Calculated properties

compound & symmetry & method & reflectivity at 450 nm [%] & reflectivity at 550 nm [%] & reflectivity at 633 nm [%] & reflectivity at 650 nm [%] \\
\hline
Hf7B6C3 & Cmmm & r²SCAN & 45 & 47 & 49 & 48 \\
Mg4Pd2In5 & P2/m & r²SCAN & 79 & 82 & 83 & 83 \\
Ba3Zr2S6 & R-3c & r2SCAN+rVV10 & 21 & 17 & 14 & 13 \\
PaPdP2 & I4/mmm & r²SCAN & 51 & 50 & 55 & 55 \\
Hf3RhPd2Al3 & P-62m & r²SCAN & 42 & 50 & 53 & 54 \\
CaAc2Si2 & P4/mbm & r²SCAN & 44 & 49 & 52 & 52 \\
ZrTi2In & P4/mmm & r²SCAN & 52 & 55 & 54 & 55 \\
TiTaP2 & P-3m1 & r²SCAN & 47 & 50 & 52 & 52 \\
Ba4AuZn & P4/mmm & r2SCAN+rVV10 & 43 & 51 & 55 & 56 \\
MgNi6Zn6 & Immm & r²SCAN & 46 & 56 & 66 & 68 \\
Y6SnAs2S3 & C2/m & r²SCAN & 30 & 28 & 30 & 30 \\
Mg5InGa & C2/c & r²SCAN & 84 & 82 & 81 & 81 \\
YRh2Cu3 & P6/mmm & r²SCAN & 56 & 60 & 61 & 61 \\
Sr3Pd4Ge2 & C2/m & r²SCAN & 43 & 49 & 51 & 51 \\
Y2RuIr3P4 & P-4m2 & r²SCAN & 43 & 41 & 44 & 45 \\
Pd6PtZn5 & Immm & r²SCAN & 56 & 59 & 61 & 61 \\
PdAg2F & P4/mmm & r²SCAN & 37 & 44 & 43 & 44 \\
Ni3Al5 & C2/c & r²SCAN & 55 & 60 & 61 & 61 \\
Ti2Nb2Co & I4/mmm & r²SCAN & 57 & 60 & 65 & 66 \\
YMoSi & Pnma & r²SCAN & 52 & 50 & 51 & 51 \\
BaIrPdGa2 & P4/nmm & r²SCAN & 53 & 56 & 55 & 56 \\
Sr3Mg7Ga4 & C2/m & r²SCAN & 60 & 58 & 60 & 61 \\
La2Ag3Al5 & P-4m2 & r²SCAN & 59 & 66 & 63 & 62 \\
Ta3Nb2 & I4/mmm & r²SCAN & 47 & 42 & 49 & 53 \\